Calculated properties

chalcopyrite CuInTe2 was studied in DFT (PBEsol), where its wavenumber of the lowest-lying optical phonon at the Brillouin zone centre (negative if imaginary) equals 48.06 1/cm.
Within rev-vdW-DF2, S2 Te1 in R-3m, No. 166 (uniaxial strain ε = +3.6% along [11-20]) is found to have a wavenumber of the lowest-lying optical phonon at the Brillouin zone centre (negative if imaginary) of 70.25 1/cm.
Within DFT (PBEsol), In2AlGaSe4 in P1 (-0.8% biaxial strain in the (001) plane) is found to have a wavenumber of the lowest-lying optical phonon at the Brillouin zone centre (negative if imaginary) of 14.04 1/cm.
Co1 Ni1 O3 in R-3, No. 148 was studied in CHGNet 0.3.0 (machine-learned potential), where its wavenumber of the lowest-lying optical phonon at the Brillouin zone centre (negative if imaginary) equals 123.3 1/cm.